DFT results

With DFT-r2SCAN, we obtain for the (10-10) surface of GdCuGe (P63/mmc) (ending in CuGe over CuGe) a work function φ of 4.5 eV.

Calculations on the CoU (211) surface (I2$_1$3) (U-terminated, with Co (out of CoU) and CoU beneath) with DFT-r2SCAN yield a work function φ of 3.3 eV.

With DFT-r2SCAN, we obtain for the (101) surface of NbO2 (I41/a) (ending in 2 O over 2 O and Nb) a work function φ of 3.9 eV.

Calculations on the PbYb (100) surface (P4/mmm) (terminated by a half-occupied layer of Pb, with Yb beneath) with DFT-r2SCAN yield a work function φ of 4.4 eV.

With DFT-r2SCAN, we obtain for the Ag$_2$Mg$_{10}$Y (010) surface (Fmmm) (YMg$_2$-terminated, with 2 Mg beneath) a work function φ of 3.5 eV.

Calculations on the (001) surface of LuCu2 (Imma) (ending in 2 Cu over Lu) with DFT-r2SCAN yield a work function φ of 4.1 eV.

With r2SCAN+rVV10, we obtain for the (012) surface of HgGeS (Pmmn) (ending in S over Hg) a work function φ of 4.4 eV.

With DFT-r2SCAN, we obtain for the (111) surface of Cu2C3S3 (P-1) (ending in Cu over Cu2C6S6) a work function φ of 5.1 eV.

Calculations on the Bi$_2$In$_2$Te$_5$ (0001) surface (P$\bar{3}$m1) (Te-terminated, with In beneath) with r2SCAN+rVV10 yield a work function φ of 5.0 eV.

Calculations on the LaO$_4$Sr (110) surface (Cm) (O-terminated, with O and La beneath) with DFT-r2SCAN yield a work function φ of 5.7 eV.

With DFT-r2SCAN, we obtain for the (110) surface of GdAl (Cmcm) (ending in Gd over Al) a work function φ of 3.0 eV.

With DFT-r2SCAN, we obtain for the PtRh$_2$Ti$_3$ (131) surface (Cmmm) (PtRh2Ti3-terminated, with PtRh2Ti3 beneath) a work function φ of 4.2 eV.